Calculations on CaMn2PuO6 (R3, no. 146) with r2SCAN+U yield a formation energy of -2.73 eV/atom.
With r2SCAN+U, we obtain for Ca2MnO3 (I4/mmm, no. 139) a G of 79.3 GPa, a Young's modulus E of 196 GPa, a Poisson's ratio of 0.24, a density of 3.94 g/cm^3, a bulk modulus under hydrostatic loading of 125 GPa and an elastic anisotropy (universal index) of 0.01.
Calculations on AgZnMn4Se8 (F-43m) with r2SCAN yield a saturation magnetisation μ_0M_s of 0.57 T and an electron spin polarisation at εF of 100 %.
Calculations on BaZn2F6 (P-31m, no. 162) with r2SCAN yield a minimum zinc–fluorine bond distance d_min of 2.03 Å and a minimum barium–fluorine bond distance d_min of 2.62 Å.